wurtzite CoO(0001) with 5.7 bridging OH per nm² (a model of cobalt's native oxide), carrying the product of MoOF4 → MoOF3* + F*, H2 adsorbed, 1.40 nm² cell by r²SCAN+rVV10 (remark: the precursor's own reaction is doubtful) → nearest-neighbour distance from the molecule's H to surface F 2.37 Å, net Bader charge of the adsorbed molecule 0.00 e